Simulation summary

We ran r2SCAN+rVV10 on a (1 1 0)-oriented surface of rocksalt YSb (Fm-3m) (half a plane of YSb termination above YSb) and found that its workfunction is 4.15 eV.
We ran r2SCAN on a (0 0 1)-oriented surface of Ho2Ni2Pb (Cmmm) (Ni2Pb termination above 2 Ho) and found that its workfunction is 4.32 eV.
When a (1 1 0)-oriented surface of W2B (I4/mcm) (W termination above 2 B) is calculated with r2SCAN, the workfunction is 3.68 eV.
We ran r2SCAN on a (1 0 1)-oriented surface of Sr2RhO4 (I41/acd) (O termination above SrO and Rh) and found that its workfunction is 4.18 eV.